Computed values

We ran r2SCAN+rVV10 on ZrAg2Cs2Se4 in C222 and found that its average Bader volume of Cs is 37.4 Å3, its average Bader volume of Ag is 23.3 Å3, its average Bader volume of Zr is 14.9 Å3 and its average Bader volume of Se is 36.0 Å3. We ran DFT-r2SCAN on CoTi4N2 in Cmcm and found that its average Bader volume of Ti is 9.8 Å3, its average Bader volume of Co is 19.7 Å3 and its average Bader volume of N is 11.6 Å3. We ran r2SCAN+U on WMnCuO6 in P42nm and found that its average Bader volume of Cu is 8.4 Å3, its average Bader volume of Mn is 6.6 Å3, its average Bader volume of W is 8.6 Å3 and its average Bader volume of O is 11.5 Å3. When Au10SrBa in Pmmm is calculated with DFT-r2SCAN, the average Bader volume of Ba is 25.0 Å3, the average Bader volume of Sr is 19.1 Å3 and the average Bader volume of Au is 21.7 Å3. When Pt2Mg3Y4 in P2/m is calculated with DFT-r2SCAN, the average Bader volume of Y is 20.3 Å3, the average Bader volume of Mg is 25.0 Å3 and the average Bader volume of Pt is 35.9 Å3. We ran DFT-r2SCAN on InCuSm in P-62m and found that its average Bader volume of Sm is 20.0 Å3, its average Bader volume of Cu is 20.2 Å3 and its average Bader volume of In is 25.0 Å3. We ran DFT-r2SCAN on HgLaGe in C2/m and found that its average Bader volume of La is 23.8 Å3, its average Bader volume of Hg is 28.9 Å3 and its average Bader volume of Ge is 25.2 Å3. We ran DFT-r2SCAN on AlAgMgY in F-43m and found that its average Bader volume of Y is 16.6 Å3, its average Bader volume of Mg is 6.8 Å3, its average Bader volume of Ag is 29.5 Å3 and its average Bader volume of Al is 31.0 Å3. We ran DFT-r2SCAN on Sc2N in R-3m and found that its average Bader volume of Sc is 15.4 Å3 and its average Bader volume of N is 15.2 Å3. When OsClF3 in P-1 is calculated with r2SCAN+rVV10, the average Bader volume of Os is 12.3 Å3, the average Bader volume of Cl is 27.4 Å3 and the average Bader volume of F is 14.2 Å3. When InZn5Ag7 in Imm2 is calculated with DFT-r2SCAN, the average Bader volume of Ag is 18.3 Å3, the average Bader volume of Zn is 13.6 Å3 and the average Bader volume of In is 22.3 Å3. We ran DFT-r2SCAN on Cu2Ni3Co in P-3m1 and found that its average Bader volume of Co is 10.6 Å3, its average Bader volume of Ni is 11.0 Å3 and its average Bader volume of Cu is 11.0 Å3.